Calculated properties

LDA predicts that Sr2ZrRuO6 (P4/mbm) (+1% uniaxial strain along [110]) has a mean strain normal to the load axis of -0.270 %.
PBEsol gives tetragonal Sr2NbPbO6 (No. 123) a ΔHf of -2.4 eV atom⁻¹.
r2SCAN gives zinc-blende AlP ((001) biaxial strain, ε = -1.6%) a directional harmonic mean hole mass ⟨1/mh*⟩⁻¹ of 0.377 m0, a strain-induced change in total energy of 4.728 meV/atom and an average in-plane stress (σxx + σyy)/2 (tensile > 0) of -2.347 GPa.
PBE gives orthorhombic PdNiSi2 (No. 31) a density of electronic states g(E) within roughly 0.2 eV on either side of the Fermi level of 0.292 states/eV per atom.
HSEsol gives cubic Rb2MnF6 (+1.6% biaxial strain parallel to (111), zero out-of-plane strain) a calculated energy band gap of 5.6 eV.
r2SCAN predicts that B2 LiMg (Pm-3m) (at 1.5 GPa) has an average volume per atom of 19 Å³/atom.
PBE predicts that monoclinic Li2NiAlO4 (No. 12) ((001) biaxial strain, ε = +1.5%) has a total magnetic moment per atom of 0.1 μB per atom.
r2SCAN predicts that ZrReS4 (P-6m2) (on the lattice of MoReS4) has a density of electronic states g(E) within roughly 0.2 eV on either side of the Fermi level of 0.784 states/eV per atom.
PBEsol predicts that AlTaO4 (P-4m2) (at 4.5 GPa) has a lattice parameter a of 3.369 Å, a unit-cell edge length c of 5.051 Å, a volumetric mass density of 7.878 g cm⁻³, an average nearest-neighbor distance ⟨dNN⟩ of 1.905 Å and a mean bond length between the Al site and its 8 nearest neighbours of 2.124 Å. In the lab, AlTaO4 (alumotantite, Pbcn) at ambient pressure shows a density of 7.47 g/cm³.
PET-OMAD-S (machine-learned potential) gives HfTa5C6 (P-3m1) a lowest zone-center optical phonon frequency (negative if imaginary) of 71.42 cm⁻¹.
r2SCAN predicts that Mn6IrAu (P-6m2) has an average volume per atom of 12 Å³/atom.
PBEsol gives tetragonal Ga3P2As (No. 115) (+2.25% [100] uniaxial strain) an average volume per atom of 21 Å³/atom.